Simulation summary

Compound  Symmetry  Functional  Result
Cr1 Na2 O24 P6 Ti3  P1  r2SCAN+U  number of electrons in occupied 3d states per Cr atom 3.9; mean energy of the filled chromium 3d states measured from the valence band edge -3.26 eV; number of electrons in occupied 3d states per Ti atom 1.9; mean energy of the filled titanium 3d states measured from the valence band edge -4.18 eV; number of electrons in occupied 3p states per P atom 1.0; mean energy of the filled phosphorus 3p states measured from the valence band edge -5.38 eV
C8H16N2NiS2  C2/c  r2SCAN+rVV10  number of electrons in occupied 2p states per C atom 2.8; mean energy of the filled carbon 2p states measured from the valence band edge -6.56 eV; number of electrons in occupied 3p states per S atom 4.5; mean energy of the filled sulfur 3p states measured from the valence band edge -2.52 eV
Sc5ZrIr4  P4/mmm  r2SCAN meta-GGA  number of electrons in occupied 3d states per Sc atom 1.8; EF-referenced center of mass of the occupied Sc 3d partial DOS -2.65 eV; number of electrons in occupied 4d states per Zr atom 3.3; EF-referenced center of mass of the occupied Zr 4d partial DOS -0.96 eV; number of electrons in occupied 5d states per Ir atom 8.1; EF-referenced center of mass of the occupied Ir 5d partial DOS -3.10 eV
Bi1 Pd8 Zn2  C2/m  r2SCAN meta-GGA  number of electrons in occupied 4d states per Pd atom 9.4; EF-referenced center of mass of the occupied Pd 4d partial DOS -2.64 eV; number of electrons in occupied 3d states per Zn atom 10; EF-referenced center of mass of the occupied Zn 3d partial DOS -7.10 eV; number of electrons in occupied 6s states per Bi atom 1.7; EF-referenced center of mass of the occupied Bi 6s partial DOS -11.51 eV
Al1 Ga2 Zr2  Fdd2  r2SCAN meta-GGA  number of electrons in occupied 4d states per Zr atom 3.1; EF-referenced center of mass of the occupied Zr 4d partial DOS -1.62 eV; number of electrons in occupied 4s states per Ga atom 1.0; EF-referenced center of mass of the occupied Ga 4s partial DOS -6.70 eV; number of electrons in occupied 4p states per Ga atom 2.3; EF-referenced center of mass of the occupied Ga 4p partial DOS -2.90 eV
Au4 Ba1 Ca2 Y1  R-3m  r2SCAN meta-GGA  number of electrons in occupied 5p states per Ba atom 6.0; EF-referenced center of mass of the occupied Ba 5p partial DOS -14.03 eV; number of electrons in occupied 4d states per Y atom 2.4; EF-referenced center of mass of the occupied Y 4d partial DOS -2.54 eV; number of electrons in occupied 5d states per Au atom 9.8; EF-referenced center of mass of the occupied Au 5d partial DOS -4.79 eV
Co1 In2 La1 Te1  P4/mmm  r2SCAN+rVV10  number of electrons in occupied 5d states per La atom 2.3; EF-referenced center of mass of the occupied La 5d partial DOS -2.64 eV; number of electrons in occupied 4f states per La atom 0.3; EF-referenced center of mass of the occupied La 4f partial DOS -1.16 eV; number of electrons in occupied 3d states per Co atom 8.0; EF-referenced center of mass of the occupied Co 3d partial DOS -1.41 eV
Ca2 Li1 Rh2  Immm  r2SCAN meta-GGA  number of electrons in occupied 4d states per Rh atom 8.8; EF-referenced center of mass of the occupied Rh 4d partial DOS -2.13 eV